DFT results

bare Pt(111), surface Pt atom (bonded to 9 Pt, and to F of the adsorbate; level with the adsorbate-free surface's top heavy atom) beside the adsorbed product of the step MoF6 → MoF5* + F*, coverage 0.94 per nm²
functional: r2SCAN on r2SCAN+rVV10 geometries
remark: the program warned about the relaxation's electronic state; the product may have lower forms
Bader atomic charge q(Pt) in the electronic ground state: 0.30 e
final-state partial charge on Pt from Bader analysis, including the charge of the core hole: 0.28 e